DFT results

Within RPBE, Mo substituting for Rh at the Σ5 (310)[001] symmetric tilt grain boundary in CsCl-type RhAl (one solute atom per 0.84 nm²) (remark: not checked against measurements) is found to have a solute binding energy at the most stable site relative to a substitutional site in bulk RhAl, negative if bound of -0.45 eV.